Computed values

Calculations on MgY2GeO6 (R-3) with DSH yield a calculated widest gap near the Fermi level of 8.021 eV and a calculated gap between filled and empty levels of 8.021 eV. Calculations on the (11-20) surface of ZrMo2SiC4 (P3m1) (3.4 Å film) with AM05 (remark: doubtful: it includes the strain energy of another functional's geometry) yield a surface energy of 2.06 J/m². With r2SCAN+rVV10, we obtain for As substituting for Si (site 2 of 5) in GeSi5 (P-6m2) (1 in 40) (remark: doubtful) a net spin moment of the cell of 0.000 μB and a largest spin moment on one atom of 0.000 μB. Calculations on a (11-20)-oriented surface of AuLaO (No. 166) (10.1 Å thick film) with DFT-PBEsol yield a calculated band gap of 0.74 eV. With r2SCAN+SOC, we obtain for platinum-site copper (site 3 of 3) in Pt5Rh (No. 123) (substitution level 1/45) (remark: doubtful: it includes the strain energy of another functional's geometry) a substitution energy of -0.26 eV. With r2SCAN+D3(BJ), we obtain for Ga2InTe3 (No. 8) a volume of 32.3 Å³ per atom. With rVV10, we obtain for Ta4GeS7 (Cm) (close pair) a density of states within about 0.4 eV of the Fermi level of 0.604 states/eV per atom and an interaction energy of the pair (negative for attraction) of -1.227 eV. With r2SCAN+rVV10, we obtain for iridium-site manganese in IrTi3O (No. 63) (substitution level 1/6) (remark: doubtful: it includes the strain energy of another functional's geometry) a substitution energy of 1.65 eV.